Compound; Symmetry; System; Functional; log10 Al self-diffusivity (or upper limit) in MD simulations with a universal machine-learned force field at T = 1400 K and 4% Al-site vacancy concentration [cm²/s]; Arrhenius barrier E_act for Al diffusion at a vacancy fraction of 4% on Al sites, by MD with a universal ML force field [eV]
Ti5Al2C3; R-3m; element: Al, temperature: 1400, vacancies: 4; PET-MAD, by classical dynamics; -6.52; 0.80